compound & space group & case & functional & remark & isotropic ¹⁷⁷Hf hyperfine coupling a [MHz] & axial ¹⁷⁷Hf hyperfine coupling b (A∥ = a + 2b) [MHz] \\
\hline
HfO2 & Pca21 & Sc on Hf's site next to Ta on Hf's site, charge -1, spin 1/2, about C1 symmetry, nucleus: Hf with 7 O at 2.03 to 2.26 Å, 3.41 Å from the atom with the most spin & PBEsol on HSE06 geometries & hardly checked against measurements for such a metal; the electron may be partly the host's own; the isotropic part lacks core polarization & 7.70 & -0.41 \\
HfZrO4 & Pc & Al on Zr's site next to interstitial H, polar orthorhombic phase, Hf and Zr in alternate (001) planes, charge +1, spin 1/2, about C1 symmetry, nucleus: Hf with 7 O at 2.05 to 2.27 Å, 2.11 Å from the atom with the most spin & r2SCAN on HSE06 geometries & a lower, rearranged state exists; the isotropic part lacks core polarization & -13.4 & -0.31 \\